Computed values

Rb2AgHoF6 [P4/mmm]; SevenNet-0 (machine-learned potential); Hill-averaged shear modulus GH: 13.91 GPa; polycrystalline Young's modulus (Hill): 36.77 GPa; highest Γ-point phonon frequency of the simulation cell: 511.6 cm-1; ΔE relative to the I4/m configuration: 42.65 meV per atom; Poisson's ratio νH in the Hill approximation: 0.322; longitudinal sound velocity vl (polycrystalline): 3.401 km/s
Ni2MnSb [Pm-3m]; PET-OMat-S (machine-learned potential); E_form: -0.01 eV atom⁻¹
GeSc2S4 [I-4m2]; PBEsol (remark: doubtful: the gap is so narrow that the bands may be inverted); hole effective mass mh* harmonically averaged over directions: 0.194 m_0
KRhS2 [R3m]; r2SCAN+rVV10; hole effective mass mh* harmonically averaged over directions: 1.365 m_0